Computed values

Q: What does DFT (r2SCAN) give for BaLaCu2O5 [No. 123]?
A: The states at the Fermi level per eV per atom of its element (Ba 5d) is 0.004, the states at the Fermi level per eV per atom of its element (La 5d) is 0.003, the states at the Fermi level per eV per atom of its element (La 4f) is 0.004, the states at the Fermi level per eV per atom of its element (Cu 3d) is 0.11 and the states at the Fermi level per eV per atom of its element (O 2p) is 0.061.

Task: estimate the DFT (r2SCAN) result for Sr8Si11 [No. 44].
Answer: states at the Fermi level per eV per atom of its element (Sr 4d) 0.52 and states at the Fermi level per eV per atom of its element (Si 3p) 0.32

Q: What does r²SCAN+rVV10 give for SnSbSe4 [No. 12]?
A: The states at the Fermi level per eV per atom of its element (Sn 5s) is 0.041, the states at the Fermi level per eV per atom of its element (Sn 5p) is 0.023, the states at the Fermi level per eV per atom of its element (Sb 5s) is 0.39, the states at the Fermi level per eV per atom of its element (Sb 5p) is 0.029 and the states at the Fermi level per eV per atom of its element (Se 4p) is 0.35.

Q: What does DFT (r2SCAN) give for Ba5Zn4Ga [P4/mmm]?
A: The states at the Fermi level per eV per atom of its element (Ba 5d) is 0.79, the states at the Fermi level per eV per atom of its element (Zn 3d) is 0.005, the states at the Fermi level per eV per atom of its element (Ga 4s) is 0.042 and the states at the Fermi level per eV per atom of its element (Ga 4p) is 0.78.

Q: What does DFT (r2SCAN) give for ScHf2Zr3 [No. 189]?
A: The states at the Fermi level per eV per atom of its element (Sc 3d) is 0.38, the states at the Fermi level per eV per atom of its element (Hf 5d) is 0.51 and the states at the Fermi level per eV per atom of its element (Zr 4d) is 0.74.

Task: estimate the DFT (r2SCAN) result for BaMg9In2 [No. 141].
Answer: states at the Fermi level per eV per atom of its element (Ba 5d) 1.12, states at the Fermi level per eV per atom of its element (In 5s) 0.10 and states at the Fermi level per eV per atom of its element (In 5p) 0.32

Q: What does DFT (r2SCAN) give for ordered LaGa2.5Al1.5 [No. 72]?
A: The states at the Fermi level per eV per atom of its element (La 5d) is 0.53, the states at the Fermi level per eV per atom of its element (La 4f) is 0.14, the states at the Fermi level per eV per atom of its element (Ga 4s) is 0.071, the states at the Fermi level per eV per atom of its element (Ga 4p) is 0.18 and the states at the Fermi level per eV per atom of its element (Al 3p) is 0.17.

Q: What does r²SCAN+rVV10 give for TaMo4S10 [No. 1]?
A: The states at the Fermi level per eV per atom of its element (Ta 5d) is 0.48, the states at the Fermi level per eV per atom of its element (Mo 4d) is 0.47 and the states at the Fermi level per eV per atom of its element (S 3p) is 0.096.

Q: What does DFT (r2SCAN) give for Y3Ag4In2 [No. 12]?
A: The states at the Fermi level per eV per atom of its element (Y 4d) is 0.84, the states at the Fermi level per eV per atom of its element (Ag 4d) is 0.062, the states at the Fermi level per eV per atom of its element (In 5s) is 0.027 and the states at the Fermi level per eV per atom of its element (In 5p) is 0.69.

Q: What does DFT (r2SCAN) give for LaAg [No. 62]?
A: The states at the Fermi level per eV per atom of its element (La 5d) is 0.89, the states at the Fermi level per eV per atom of its element (La 4f) is 0.094 and the states at the Fermi level per eV per atom of its element (Ag 4d) is 0.035.

Task: estimate the DFT (r2SCAN) result for Pd2Ag9Au [P-1].
Answer: states at the Fermi level per eV per atom of its element (Pd 4d) 0.32, states at the Fermi level per eV per atom of its element (Ag 4d) 0.041 and states at the Fermi level per eV per atom of its element (Au 5d) 0.073

Q: What does DFT (r2SCAN) give for Ba2Au5Ge2 [No. 123]?
A: The states at the Fermi level per eV per atom of its element (Ba 5d) is 0.49, the states at the Fermi level per eV per atom of its element (Au 5d) is 0.045, the states at the Fermi level per eV per atom of its element (Ge 4s) is 0.073 and the states at the Fermi level per eV per atom of its element (Ge 4p) is 0.29.